Calculated properties

Crystal & Space group & System & Method & Remark & Result \\
\hline
MnFeNi & I4mm & (001)-plane biaxial strain: -1.5% & DFT (PBEsol) & doubtful & calculated bandgap 0.00 eV \\
BaCaTi$_2$O$_6$ & P4/mmm & ε_[110] = -1%, uniaxial & PET-OMAD-S (machine-learned potential) & - & volume 11.9 A^3/atom \\